the sodium beryllium antimonide NaBeSb (P6<sub>3</sub>/mmc) was studied in r2SCANh, where its formation energy equals -0.32 eV atom⁻¹.
Within r2SCAN+rVV10, VAu<sub>7</sub> intermetallic (Fm-3m) is found to have a formation energy of 0.02 eV atom⁻¹.
Within r2SCAN+rVV10, defect chalcopyrite mercury indium selenide is found to have a formation energy of -0.58 eV atom⁻¹.
Al<sub>3</sub>BC (P6<sub>3</sub>/mmc) was studied in hybrid DFT (HSE06), where its formation energy equals -0.17 eV atom⁻¹.
NaAgO (I4/mmm) was studied in DFT (r2SCAN), where its formation energy equals -0.90 eV atom⁻¹.
NdCu6In6 (Immm) was studied in DFT (r2SCAN), where its formation energy equals -0.20 eV atom⁻¹.
NdMoBO6 (P21/c) was studied in DFT (r2SCAN), where its formation energy equals -2.79 eV atom⁻¹.
Y<sub>5</sub>HfRh<sub>6</sub> intermetallic (Immm) was studied in DFT (r2SCAN), where its formation energy equals -0.88 eV atom⁻¹.
Fe<sub>2</sub>Ge<sub>3</sub>O<sub>8</sub> (P4<sub>3</sub>2<sub>1</sub>2) was studied in r2SCAN+U, where its formation energy equals -1.77 eV atom⁻¹.
the zirconium nickel silicide Zr<sub>2</sub>Ni<sub>3</sub>Si (P6<sub>3</sub>/mmc) was studied in DFT (r2SCAN), where its formation energy equals -0.64 eV atom⁻¹.
Fe5Al3 (Im-3m) was studied in DFT (r2SCAN), where its formation energy equals -0.13 eV atom⁻¹.
Within r2SCAN+D4, GeAs<sub>2</sub>Te<sub>4</sub> (R3m) is found to have a formation energy of 0.00 eV atom⁻¹.
Within DFT (r2SCAN), the titanium germanide TiGe<sub>64</sub> (P-43m) is found to have a formation energy of 0.03 eV atom⁻¹.
the sodium platinum selenide NaPt<sub>2</sub>Se<sub>3</sub> (P6<sub>3</sub>mc) was studied in r2SCAN+rVV10, where its formation energy equals -0.64 eV atom⁻¹.
KNaSrNb6Cl18 (R3) was studied in hybrid DFT (HSE06), where its formation energy equals -1.66 eV atom⁻¹.
MoAl<sub>6</sub> intermetallic (Cmcm) was studied in DFT (r2SCAN), where its formation energy equals -0.11 eV atom⁻¹.
Gd<sub>2</sub>NBr<sub>3</sub> (P-1) was studied in DFT (r2SCAN), where its formation energy equals -2.09 eV atom⁻¹.
BiAsTe<sub>3</sub> (P2<sub>1</sub>/m) was studied in r2SCAN+rVV10, where its formation energy equals -0.08 eV atom⁻¹.
Within r2SCAN+rVV10, O3-type sodium cobalt oxide is found to have a formation energy of -1.65 eV atom⁻¹.
Within DFT (r2SCAN), Cu<sub>2</sub>CdSiSeS<sub>3</sub> (Pmn2<sub>1</sub>) is found to have a formation energy of -0.59 eV atom⁻¹.
Within hybrid DFT (HSE06), the magnesium zinc telluride MgZn<sub>4</sub>Te<sub>5</sub> (I-4) is found to have a formation energy of -0.70 eV atom⁻¹.
the mercury cadmium zinc sulfide Hg<sub>7</sub>CdZn<sub>24</sub>S<sub>32</sub> (Cm) was studied in r2SCANh, where its formation energy equals -0.84 eV atom⁻¹.
the gallium aluminum sulfide GaAlS<sub>3</sub> (Pnma) was studied in hybrid DFT (HSE06), where its formation energy equals -1.01 eV atom⁻¹.
Within hybrid DFT (HSE06), LuCuO2 (R-3m) is found to have a formation energy of -2.49 eV atom⁻¹.
Within DFT (r2SCAN), Tl3GeTe3 (P-1) is found to have a formation energy of -0.31 eV atom⁻¹.
Within DFT (r2SCAN), Sc<sub>4</sub>Ag<sub>3</sub>Al intermetallic (P4/mmm) is found to have a formation energy of -0.32 eV atom⁻¹.
the zirconium carbide Zr<sub>48</sub>C (P-31m) (spin-restricted) was studied in DFT (r2SCAN), where its formation energy equals -0.03 eV atom⁻¹.
the lanthanum palladium boride La<sub>2</sub>Pd<sub>6</sub>B (R-3m) was studied in DFT (r2SCAN), where its formation energy equals -0.76 eV atom⁻¹.
Within r2SCAN+rVV10, Ce<sub>2</sub>FeRu<sub>3</sub> intermetallic (R-3m) is found to have a formation energy of -0.26 eV atom⁻¹.
Sc3ZrO (P4/mmm) was studied in r2SCAN+rVV10, where its formation energy equals -1.21 eV atom⁻¹.
Pd<sub>3</sub>Al<sub>2</sub> intermetallic (I4/mmm) was studied in DFT (r2SCAN), where its formation energy equals -0.85 eV atom⁻¹.
SnGe2As3 (P-3m1) was studied in r2SCAN+rVV10, where its formation energy equals 0.06 eV atom⁻¹.